First-principles data

NbSn2S2Se4 (P3m1, no. 156); HSE06; density of states within about 0.2 eV of the Fermi energy 0.264 states/eV per atom
MgPdGa (I4mm, no. 107); r²SCAN; density of states within about 0.2 eV of the Fermi energy 0.270 states/eV per atom; average Fermi velocity 8.968 10⁵ m/s; isotropically averaged Drude plasma energy 6.248 eV; unscreened plasma energy in the basal plane 6.648 eV; c-axis Drude plasma frequency 5.357 eV; direction-averaged resistivity scaling figure of merit (ρ0λ) 12.01 10⁻¹⁶ Ω m²
Zr6NiGa2 (P-62m, no. 189); PBEsol; density of states within about 0.2 eV of the Fermi energy 1.109 states/eV per atom
Hf2NbTiN2 (Amm2, no. 38); PBEsol; density of states within about 0.2 eV of the Fermi energy 0.429 states/eV per atom; isotropically averaged Drude plasma energy 3.818 eV; direction-averaged resistivity scaling figure of merit (ρ0λ) 14.88 10⁻¹⁶ Ω m²
TaVMn (Imma, no. 74); HSE06; density of states within about 0.2 eV of the Fermi energy 0.386 states/eV per atom; Voigt–Reuss–Hill shear modulus 110.0 GPa; isotropic Young's modulus in the Voigt–Reuss–Hill (VRH) scheme 287.3 GPa; Poisson's ratio (Hill) 0.306; polycrystalline P-wave velocity 5.848 km/s; vt (polycrystal) 3.092 km/s
dimanganese boride (Mn2B) (I4/mcm, no. 140), +1% isotropic strain within the (100) plane; HSE06; density of states within about 0.2 eV of the Fermi energy 0.482 states/eV per atom; energy relative to the unstrained structure 3.334 meV atom⁻¹; average in-plane stress (tensile positive) 6.275 GPa
NbWS4 (P2/m); BEEF-vdW; density of states within about 0.2 eV of the Fermi energy 0.538 states/eV per atom
YPd (Cmcm), on the lattice of YNi; PBEsol; density of states within about 0.2 eV of the Fermi energy 0.663 states/eV per atom; average Fermi velocity 4.652 10⁵ m/s
NbVAu2 (P4/mmm), +0.75% biaxial strain in the (110) plane; rSCAN; density of states within about 0.2 eV of the Fermi energy 1.077 states/eV per atom; average Fermi velocity 3.492 10⁵ m/s
SiGe (P63/mmc); TASK; density of states within about 0.2 eV of the Fermi energy 0.312 states/eV per atom; average Fermi velocity 12.11 10⁵ m/s
FeGe2 (I4/mcm); HSE06; density of states within about 0.2 eV of the Fermi energy 0.249 states/eV per atom; DOS spin polarization near EF 31.82 %; largest atomic spin magnetic moment 2.679 Bohr magnetons; vs experiment: ordered moment 1 μB (for Fe, 4.2 K, approximate)
ZrMo2C (Cmmm, no. 65); PBEsol; density of states within about 0.2 eV of the Fermi energy 0.846 states/eV per atom; average Fermi velocity 3.388 10⁵ m/s; isotropically averaged Drude plasma energy 4.905 eV; direction-averaged resistivity scaling figure of merit (ρ0λ) 8.809 10⁻¹⁶ Ω m²
NbTa2 (Fd-3m), on the lattice of ZrTa2; rMS-RPBEl; density of states within about 0.2 eV of the Fermi energy 1.416 states/eV per atom
CaZnIn (C2/m, no. 12); WC; density of states within about 0.2 eV of the Fermi energy 0.369 states/eV per atom
molybdenum (Mo) (P6/mmm, no. 191); GAM; density of states within about 0.2 eV of the Fermi energy 1.455 states/eV per atom; average Fermi velocity 3.606 10⁵ m/s
NbNi2Ag (P4/mmm, no. 123); r2SCAN+rVV10; density of states within about 0.2 eV of the Fermi energy 0.732 states/eV per atom; average Fermi velocity 3.909 10⁵ m/s